Computed values

* Zn$_{16}$OS$_{15}$ (space group I$\bar{4}$3m, cubic): r2SCAN theoretical bandgap 2.3 eV
* CoMg$_{26}$O$_{27}$ (space group Fm$\bar{3}$m, cubic): r2SCAN theoretical bandgap 1.4 eV